Computed values

| compound | space group | system | functional | remark | mean electron effective mass [electron masses] |
|---|---|---|---|---|---|
| Hf₂GeSiO₈ | I4̄ | - | PBE | - | 1.23 |
| MoWS₄ | Cm | - | GLLB-SC | doubtful | 0.71 |
| GaAl3B2N6 | Cm | - | PBE | - | 0.41 |
| Li₇AgAuN₃ | R3m | - | revPBE+D3 | - | 0.22 |
| ZnCd7S4Se3Te | Pm | - | PBE | - | 0.08 |
| Zr2TiSiO8 | I-4m2 | - | PBE | - | 1.61 |
| Al₄B₂P₅N | P1 | - | PBE | - | 0.47 |
| r-boron nitride | - | sheet, 2 layers | MS2 | doubtful | 0.49 |
| BiSbSeTe2 | Pm | sheet, 2 layers | rev-vdW-DF2 | - | 0.10 |
| MgSn₃O₄ | Pmm2 | - | r2SCAN+D3(BJ) | - | 0.41 |
| Li₃NbTe₂S₂ | Cmm2 | - | PBEsol | - | 1.34 |
| Li₆CdBr₈ | Fm3̄m | - | PBE+D3(BJ) | - | 0.36 |
| MgCdZnHgTe4 | Aem2 | - | PBE | - | 0.06 |
| Sb₄S₃Te₃ | C2/m | - | PW91 | - | 0.16 |
| Hf₂TiS₆ | C2/m | sheet, 2 layers | r2SCAN+D3(BJ) | - | 0.59 |
| MgZn₂HgTe₄ | I4̄2m | - | PBE | - | 0.09 |
| Mg₃Cd₂BeZn₂S₈ | Cmm2 | - | TPSS | - | 0.22 |
| InGaS3 | Cc | - | PBEsol | - | 0.21 |
| RbKSn₂O₃ | R3̄m | - | PBE | - | 0.32 |
| KH₂P | P2₁/m | - | PBEsol | - | 0.36 |
| BiInSe₃ | P2₁/m | - | PBE+D3 | doubtful | 0.12 |
| SnSiO₄ | Pnc2 | - | PBEsol | - | 0.27 |
| HgTiN2 | P3m1 | - | PBE | - | 0.45 |
| Cs₂LiGaH₅F | Cm | - | PBEsol | - | 0.44 |